Computed values

* cesium potassium magnesium fluoride CsK5Mg6F18 (space group Cmcm, #63): r²SCAN+rVV10 crystal density 3.47 g cm⁻³, signed distance to the hull of all other phases (positive above) 11 meV/atom, E_coh 4.68 eV atom⁻¹
* Cs6 In37 Li6 Sc47 Te96 (space group P-3m1, #164): r²SCAN+rVV10 crystal density 5.52 g cm⁻³, signed distance to the hull of all other phases (positive above) 57 meV/atom, E_coh 3.93 eV atom⁻¹, DOS(EF) 0.04 per eV per atom
* strontium zirconium titanium oxide Sr2ZrTi2O8 (space group C2, #5): r²SCAN crystal density 4.97 g cm⁻³, E_coh 6.63 eV atom⁻¹
* barium yttrium indium oxide Ba2YInO3 (space group P4/nmm, #129): r²SCAN crystal density 5.43 g cm⁻³, signed distance to the hull of all other phases (positive above) 109 meV/atom, E_coh 5.34 eV atom⁻¹, DOS(EF) 0.21 per eV per atom
* Ag4 Cu4 Ga4 Gd1 In3 Se16 (space group P-4, #81): HSEsol crystal density 5.79 g cm⁻³, signed distance to the hull of all other phases (positive above) 39 meV/atom
* Ag3V2O8 (space group P-1): r²SCAN+U crystal density 4.93 g cm⁻³, signed distance to the hull of all other phases (positive above) 49 meV/atom, DOS(EF) 0.17 per eV per atom
* lithium tantalum nitride LiTa2N3 (space group P6_3/mcm, #193): r²SCAN crystal density 11.29 g cm⁻³, signed distance to the hull of all other phases (positive above) -2 meV/atom, E_coh 6.66 eV atom⁻¹, DOS(EF) 0.17 per eV per atom
* iron gallium germanide Fe5GaGe2 (space group I4/mmm, #139): r²SCAN crystal density 7.98 g cm⁻³, signed distance to the hull of all other phases (positive above) 104 meV/atom, E_coh 4.23 eV atom⁻¹, DOS(EF) 0.54 per eV per atom
* Gd1 Hg30 Li1 S24 Se8 (space group Cm, #8): r²SCAN+rVV10 crystal density 7.46 g cm⁻³, signed distance to the hull of all other phases (positive above) 61 meV/atom, E_coh 2.23 eV atom⁻¹
* CaIn intermetallic (space group I4/mmm, #139): r²SCAN crystal density 4.57 g cm⁻³, signed distance to the hull of all other phases (positive above) -46 meV/atom, E_coh 2.83 eV atom⁻¹, DOS(EF) 0.40 per eV per atom
* sodium copper antimonide Na2CuSb (space group P6_3/mmc, #194): rev-vdW-DF2 crystal density 4.12 g cm⁻³, signed distance to the hull of all other phases (positive above) 57 meV/atom, DOS(EF) 0.02 per eV per atom
* In8 Mo1 Sb15 Se1 Sn4 Zn3 (space group Cm, #8): r²SCAN+rVV10 crystal density 5.76 g cm⁻³, signed distance to the hull of all other phases (positive above) 108 meV/atom, E_coh 2.90 eV atom⁻¹